formula & symmetry & system & functional & result \\
\hline
SnCdSi₂O₆ & C2/c, monoclinic & (001) in-plane biaxial strain of +2.4% & HSE06@PBE & theoretical VBM–CBM gap 3.93 eV \\
LaSb₂FeO₆ & R3, rhombohedral & pressurized to 2.5 GPa & PET-OMat-S (machine-learned potential) & volume per atom 14.9 Å³ per atom \\